With DFT (r2SCAN), we obtain for PdRuTe4 [P21/c] an EFG V$_{zz}$ (Pd) of -1.26 ×10²¹ V/m², an asymmetry parameter η of the Pd EFG tensor of 0.16, a Pd NQCC (absolute value) of 20.1 MHz, a highest-frequency Pd NQR line of 6.00 MHz, an EFG V$_{zz}$ (Ru) of -3.97 ×10²¹ V/m² and an asymmetry parameter η of the Ru EFG tensor of 0.34.
With r2SCAN+rVV10, we obtain for Cs4CeY3Se8 [R-3m] a minimum Y–Se interatomic distance of 2.89 Å, a minimum Ce–Se interatomic distance of 2.97 Å and a minimum Cs–Se interatomic distance of 3.53 Å.
With r2SCAN+rVV10, we obtain for Ca2AuBi [P4/mmm] a density of states at the Fermi energy including spin-orbit interaction of 0.32 per eV per atom.
Calculations on Ra$_3$TcO$_6$ [C2/m] with r2SCAN shifted to the HSE06 gap yield a theoretical absorption onset energy minus bandgap of 0.02 eV, an energy at which direct absorption first reaches 10 per micrometre of 1.35 eV, a direct absorption coefficient at 589 nm of 1.8 per μm and an ideal PCE at 0.5 μm absorber thickness (direct transitions only) of 26.3 %.